DFT results

gaseous Hf(OMe)4(SMe2)⁺, doublet, cation of: (dimethyl sulfide)tetramethoxohafnium by ωB97X-D3(BJ) => shortest center-to-ligand Hf-O distance 1.902 angstrom, max. central atom-ligand distance d(Hf-O) 2.042 angstrom, R_Hf–S 3.833 angstrom, minimum O-Hf-O angle 102 degrees, maximum O–Hf–O valence angle 115 degrees, O-Hf-S bond angle (min.) 31 degrees